Sb_{Se} (site 5 of 5) in Hf3TiSe5Te3 (P3m1) (Sb doping level: 5%) was studied in rev-vdW-DF2, where its DOS near E_F (about ±0.4 eV) equals 0.321 states/eV per atom.

ZnSiSbAs (I212121) was studied in HSE06, where its theoretical E_gap equals 1.06 eV.

Within r2SCAN+rVV10, PtSn2V2Se10 (Cm) is found to have a formation energy per atom of -0.54 eV per atom.

NbCo2Cu (Fm-3m) was studied in r²SCAN, where its volume per atom equals 12.2 Å³ per atom.

Within HSEsol, neutral Ti_{Ta} (next to 5 Si, 6 Ta and 4 Ti) in Ti5Ta5Si6 (Amm2) (simulation box of 32 atoms) is found to have a DOS near E_F (about ±0.4 eV) of 0.532 states/eV per atom.

Within PBEsol, Na2UO3 (C2/m) is found to have a magnetization M of 0.33 μB/atom.

Ga2GeS (I-42d) was studied in MACE-MPA-0+D3(BJ) (machine-learned potential), where its elastic stiffness constant C44 equals 29.03 GPa, its Poisson's ratio (Voigt–Reuss–Hill average) equals 0.337, its polycrystalline longitudinal elastic wave velocity v_l equals 4.571 km/s, its polycrystalline shear wave velocity equals 2.265 km/s and its Debye temperature derived from elastic moduli equals 270.1 K.

Within r²SCAN, neutral Co_{Cu} in ScCoCuSn (F-43m) (simulation box of 32 atoms) (remark: doubtful: the cells may differ in a second way, such as a distortion that only some of them made, so their differences needn't come from the stated change) is found to have a DOS near E_F (about ±0.4 eV) of 0.472 states/eV per atom.